Mg4AgGa2 (Cmmm) | r2SCAN | interband imaginary permittivity ε″ at 0.5 eV: 77 | interband imaginary permittivity ε″ at 0.75 eV: 54 | interband imaginary permittivity ε″ at 1 eV: 30 | interband imaginary permittivity ε″ at 1.25 eV: 25 | interband imaginary permittivity ε″ at 1.5 eV: 23 | interband imaginary permittivity ε″ at 2 eV: 25